Calculated properties

| Crystal | Symmetry | Case | Theory | Formation energy E_f of the defect with charge +1 for a Fermi level at the top of the valence band [eV] | Formation energy E_f of the defect with charge 0 for a Fermi level at the top of the valence band [eV] | Formation energy E_f of the defect with charge -1 for a Fermi level at the top of the valence band [eV] |
|---|---|---|---|---|---|---|
| Al2GeO4F2 | Pnma | Ge on Al's site, in the growth that favours it most | r2SCAN with HSE06 band edges | -2.79 | 2.54 | 7.63 |